Simulation summary

Task: estimate the HSE result for a Mg antisite on the vanadium site in α-Mg₂V₂O₇ (site 4e at 0.36 0.74 0.03) (remark: further charges may be stable).
Answer: (-/2-) level relative to the valence band maximum 3.30 eV, (-/2-) level's depth below the conduction band minimum 1.48 eV, (2-/3-) level relative to the valence band maximum 3.61 eV and (2-/3-) level's depth below the conduction band minimum 1.18 eV

Q: What does r2SCAN with HSE06 band edges give for a vacant O site in ordered Hf₀.₂₅Zr₀.₇₅O₂ (space group P1) (site 1a at 0.34 0.36 0.4) (remark: further charges may be stable)?
A: The (2+/+) level relative to the valence band maximum is 3.49 eV, the (2+/+) level's depth below the conduction band minimum is 2.05 eV, the (+/0) level relative to the valence band maximum is 4.01 eV, the (+/0) level's depth below the conduction band minimum is 1.52 eV, the (0/-) level relative to the valence band maximum is 4.88 eV and the (0/-) level's depth below the conduction band minimum is 0.66 eV.

Q: What does r2SCAN+rVV10 with HSE06 band edges give for a substitutional Pm impurity at the Cd site in CdSnAsP (space group I2₁2₁2₁) (remark: 4f levels left out)?
A: The (+/0) level relative to the valence band maximum is 0.74 eV and the (+/0) level's depth below the conduction band minimum is 0.01 eV.

Q: What does HSE give for Cl on F's site in AlF3 (space group Cmcm) (site 16h at 0.18 0.11 0.53)?
A: The (2+/+) level relative to the valence band maximum is 1.41 eV, the (2+/+) level's depth below the conduction band minimum is 8.85 eV, the (+/0) level relative to the valence band maximum is 2.28 eV and the (+/0) level's depth below the conduction band minimum is 7.98 eV.